First-principles data

## Si(100)-(2×1):H with H–Si–Si–H dimers, surface Si atom (bonded to H and 2 Si, and to Cl of the adsorbate; level with the adsorbate-free surface's top heavy atom) beside reacted InCl3 (inserted into a surface Si-Si bond), surface concentration Γ = 0.85 nm⁻²
r²SCAN on r²SCAN+rVV10 geometries results
remark: other products may be lower
net Bader charge of the silicon atom in the ground state: 0.98 e
Si Bader charge (core-hole state, incl. hole charge): 0.12 e